DFT results

- Al₁₆Ni₃Sc₄ (P4/mmm): r2SCAN 11 component of the elastic stiffness tensor in Voigt notation 197 GPa, 12 component of the elastic stiffness tensor in Voigt notation 66.8 GPa, 13 component of the elastic stiffness tensor in Voigt notation 48.4 GPa, 33 component of the elastic stiffness tensor in Voigt notation 221 GPa, 44 component of the elastic stiffness tensor in Voigt notation 53.6 GPa, 66 component of the elastic stiffness tensor in Voigt notation 95.3 GPa
- In₄AgZr₅ (P4/mmm): r2SCAN 11 component of the elastic stiffness tensor in Voigt notation 160 GPa, 12 component of the elastic stiffness tensor in Voigt notation 66.0 GPa, 13 component of the elastic stiffness tensor in Voigt notation 80.4 GPa, 33 component of the elastic stiffness tensor in Voigt notation 149 GPa, 44 component of the elastic stiffness tensor in Voigt notation 78.0 GPa, 66 component of the elastic stiffness tensor in Voigt notation 37.4 GPa
- Co₂Tb₄C₃ (P2/m): r2SCAN 11 component of the elastic stiffness tensor in Voigt notation 170 GPa, 12 component of the elastic stiffness tensor in Voigt notation 48.4 GPa, 13 component of the elastic stiffness tensor in Voigt notation 63.8 GPa, 22 component of the elastic stiffness tensor in Voigt notation 257 GPa, 23 component of the elastic stiffness tensor in Voigt notation 42.7 GPa, 33 component of the elastic stiffness tensor in Voigt notation 145 GPa
- Al₃Cu₇Ca₂ (P2/m): r2SCAN 11 component of the elastic stiffness tensor in Voigt notation 139 GPa, 12 component of the elastic stiffness tensor in Voigt notation 72.4 GPa, 13 component of the elastic stiffness tensor in Voigt notation 57.7 GPa, 22 component of the elastic stiffness tensor in Voigt notation 182 GPa, 23 component of the elastic stiffness tensor in Voigt notation 65.5 GPa, 33 component of the elastic stiffness tensor in Voigt notation 157 GPa
- Hf₃S₄ (Cmmm): r2SCAN 44 component of the elastic stiffness tensor in Voigt notation 31.0 GPa, 55 component of the elastic stiffness tensor in Voigt notation 104 GPa, 66 component of the elastic stiffness tensor in Voigt notation 34.7 GPa
- PdRhY₃ (P1̄): r2SCAN 44 component of the elastic stiffness tensor in Voigt notation 21.5 GPa, 55 component of the elastic stiffness tensor in Voigt notation 31.6 GPa, 66 component of the elastic stiffness tensor in Voigt notation 30.3 GPa, 14 component of the elastic stiffness tensor in Voigt notation 1.2 GPa, 15 component of the elastic stiffness tensor in Voigt notation -2.0 GPa, 16 component of the elastic stiffness tensor in Voigt notation -5.2 GPa
- K2(HCO3)F·H2O (P21/m): r2SCAN 44 component of the elastic stiffness tensor in Voigt notation 7.0 GPa, 55 component of the elastic stiffness tensor in Voigt notation 13.9 GPa, 66 component of the elastic stiffness tensor in Voigt notation 1.8 GPa, 15 component of the elastic stiffness tensor in Voigt notation -5.8 GPa, 25 component of the elastic stiffness tensor in Voigt notation -0.4 GPa, 35 component of the elastic stiffness tensor in Voigt notation -1.7 GPa
- GaCdCuS₃ (Cm): r2SCAN 11 component of the elastic stiffness tensor in Voigt notation 125 GPa, 12 component of the elastic stiffness tensor in Voigt notation 43.3 GPa, 13 component of the elastic stiffness tensor in Voigt notation 57.1 GPa, 22 component of the elastic stiffness tensor in Voigt notation 117 GPa, 23 component of the elastic stiffness tensor in Voigt notation 56.4 GPa, 33 component of the elastic stiffness tensor in Voigt notation 114 GPa
- Zn₆MgCa₁₂ (Im3̄): r2SCAN 11 component of the elastic stiffness tensor in Voigt notation 40.7 GPa, 12 component of the elastic stiffness tensor in Voigt notation 17.7 GPa, 44 component of the elastic stiffness tensor in Voigt notation 10.8 GPa
- double perovskite TaScCa₂O₆: r2SCAN 11 component of the elastic stiffness tensor in Voigt notation 281 GPa, 12 component of the elastic stiffness tensor in Voigt notation 122 GPa, 13 component of the elastic stiffness tensor in Voigt notation 94.7 GPa, 22 component of the elastic stiffness tensor in Voigt notation 309 GPa, 23 component of the elastic stiffness tensor in Voigt notation 95.9 GPa, 33 component of the elastic stiffness tensor in Voigt notation 306 GPa
- Y3Ag2Al4 (C2/m): r2SCAN 11 component of the elastic stiffness tensor in Voigt notation 151 GPa, 12 component of the elastic stiffness tensor in Voigt notation 50.7 GPa, 13 component of the elastic stiffness tensor in Voigt notation 34.9 GPa, 22 component of the elastic stiffness tensor in Voigt notation 163 GPa, 23 component of the elastic stiffness tensor in Voigt notation 48.4 GPa, 33 component of the elastic stiffness tensor in Voigt notation 141 GPa
- Heusler SnPd₂Lu: r2SCAN 11 component of the elastic stiffness tensor in Voigt notation 156 GPa, 12 component of the elastic stiffness tensor in Voigt notation 114 GPa, 44 component of the elastic stiffness tensor in Voigt notation 43.7 GPa